compound, symmetry, method, formation energy per atom [eV atom⁻¹]
cubic ScCu₄Ga intermetallic, F4̄3m, rev-vdW-DF2, -0.27